{"formula": "GeS2", "sg": "P42/nmc, no. 137", "case": "Mg(Ge), substitution level 1/8", "xc": "LDA", "remark": "doubtful: it includes the strain energy of another functional's geometry", "substitution energy [eV]": -0.07}
{"formula": "AlB2-type MnB2", "case": "Cu(Mn), substitution level 1/8", "xc": "LDA", "remark": "doubtful: it includes the strain energy of another functional's geometry", "substitution energy [eV]": 2.77}
{"formula": "Fe2CoGe", "sg": "F-43m, no. 216", "case": "Ru(Fe) (next to 4 Co and 4 Fe), substitution level 1/16", "xc": "PBEsol", "substitution energy [eV]": 1.23}
{"formula": "Sr2IrCoSi2", "sg": "P-4m2, no. 115", "case": "Pt(Ir), substitution level 1/4", "xc": "r2SCAN+rVV10", "substitution energy [eV]": -0.04}
{"formula": "Ti5GeSb2", "sg": "C2/c, no. 15", "case": "In(Ge), substitution level 1/4", "xc": "HSE06", "substitution energy [eV]": 1.78}
{"formula": "stannite Cu2HgSiTe4", "case": "Pd(Si), substitution level 1/4", "xc": "PET-MAD-S 1.6+D3(BJ) (machine-learned potential)", "substitution energy [eV]": 0.53}
{"formula": "Ti5MnIr6", "sg": "Immm, no. 71", "case": "Pd(Ir) (13-fold site), substitution level 1/12", "xc": "vdW-DF-cx", "remark": "doubtful: it includes the strain energy of another functional's geometry", "substitution energy [eV]": 0.69}
{"formula": "D019 WIr3", "sg": "P63/mmc", "case": "As substituting for W, 1 in 6", "xc": "MS1", "remark": "doubtful: it includes the strain energy of another functional's geometry", "substitution energy [eV]": 2.27}